r2SCAN+rVV10 run on neighbouring pair of O_Te substitutions in the same Te sublayer of a free-standing 2H-MoTe2 monolayer (remark: not checked against measurements) finished: E_b for neutral defects (isolated defects minus complex) = -0.15 eV
rev-vdW-DF2 run on Te on S's site beside a vacancy of S in the same plane in free-standing monolayer 2H-MoS2 (remark: not checked against measurements) finished: E_b for neutral defects (isolated defects minus complex) = 0.04 eV
r2SCAN+rVV10 run on Hf_Mo + H adatom pair in a suspended 2H-MoSe2 monolayer (remark: the same atoms are lower as another defect; not checked against measurements) finished: E_b for neutral defects (isolated defects minus complex) = 1.28 eV
hybrid DFT (HSE06) run on Rh_Pt paired with an adjacent V_Se in unsupported monolayer 1T-PtSe2 (remark: depends on the cell's size; not checked against measurements) finished: E_b for neutral defects (isolated defects minus complex) = 0.73 eV